Calculated properties

## thermal ALD of Cu on Cu(111) from [CuI]3, then NH3, then H2, doses: 10 Pa for 2 s then 100 Pa for 10 s then 100 Pa for 10 s, with 5 s purges
a mean-field microkinetic model on r²SCAN+rVV10//rev-vdW-DF2 (worse than guessing on published processes) results
remark: this model missed its lab check; growth may be false or begin too cold, as the functionals may put it too far downhill; self-limited growth
net number of Cu atoms deposited per unit area per cycle at 400 °C: 1.0 atoms/nm²